DFT results

Task: estimate the PBEsol ΔSCF on r2SCAN+rVV10 geometries result for a surface Ir atom (bonded to 9 Ir, and to C of the adsorbate; 1.2 Å below the adsorbate-free surface's top heavy atom) beside intact adsorbed aniline on Ir(111)-(2×2) with 0.25 ML of O in fcc sites (θ = 0.98 nm⁻²) (remark: its lab check passed, but had no case like this; a bond of the surface opens).
Answer: Ir 4f7/2 core-electron binding energy (CEBE) from EF on a scale anchored to one measured line 60.40 eV and Ir 4f7/2 binding energy shift relative to the substrate peak -0.41 eV